According to DFT-PBEsol, yttrium tantalate (space group No. 36) (+3% uniaxial strain parallel to [001]) has an energy relative to the unstrained cell of 6.947 meV/atom and a uniaxial stress, positive in tension of 5.852 GPa.

According to rev-vdW-DF2, PdO2F2 (space group No. 2) (biaxially strained by +1.6% in the (100) plane) has an energy relative to the unstrained cell of 1.549 meV/atom and a mean in-plane stress, positive in tension of 1.504 GPa.

According to PET-OMat-S+D3(BJ) (machine-learned potential), C6H7N3O3 (space group No. 14) ((001)-plane biaxial strain: +1.6%, cell clamped out of plane) has an energy relative to the unstrained cell of 0.772 meV/atom and a mean in-plane stress, positive in tension of 0.802 GPa.

At the DFT-PBEsol level, BaCu2O2 (space group No. 141) (biaxially strained by -3% in the (110) plane) (remark: doubtful: two programs disagree under PBEsol) shows an energy relative to the unstrained cell of 10.89 meV/atom.

According to MACE-MPA-0 (machine-learned potential), AgCu (space group No. 11) (-1.5% uniaxial strain parallel to [001]) has an energy relative to the unstrained cell of 0.894 meV/atom and a uniaxial stress, positive in tension of -1.294 GPa.

At the DFT-PBEsol level, ordered NiSi0.25Ge0.75 (space group No. 6) ((010)-plane biaxial strain: +3%, cell clamped out of plane) (remark: doubtful) shows an energy relative to the unstrained cell of 22.83 meV/atom.

According to PET-MAD-S 1.6+D3(BJ) (machine-learned potential), InAl5P6 (space group No. 21) (biaxially strained by -2.25% in the (001) plane) has an energy relative to the unstrained cell of 8.028 meV/atom and a mean in-plane stress, positive in tension of -2.838 GPa.

According to hybrid DFT (HSE06), LaLi3Al2 (space group P6/mmm) (+1% uniaxial strain along [11-20]) has an energy relative to the unstrained cell of -1.881 meV/atom and a uniaxial stress, positive in tension of -2.090 GPa.

At the PET-OMat-S (machine-learned potential) level, Nb5CrMn4 (space group No. 123) (biaxially strained by -4.5% in the (001) plane) shows an energy relative to the unstrained cell of 82.60 meV/atom and a mean in-plane stress, positive in tension of -20.90 GPa.

At the rev-vdW-DF2 level, Ga6TeSe2S3 (space group No. 156) (+1.5% uniaxial strain parallel to [1-100]) shows an energy relative to the unstrained cell of 1.303 meV/atom and a uniaxial stress, positive in tension of 1.228 GPa.

According to DFT-PBEsol, Ca3SiO (space group No. 62) ((010)-plane biaxial strain: +1%, cell clamped out of plane) has an energy relative to the unstrained cell of 1.711 meV/atom and a mean in-plane stress, positive in tension of 1.511 GPa.

According to DFT-PBEsol, InGa4N2As3 (space group No. 160) (+1.2% uniaxial strain parallel to [11-20]) has an energy relative to the unstrained cell of 0.730 meV/atom and a uniaxial stress, positive in tension of 0.974 GPa.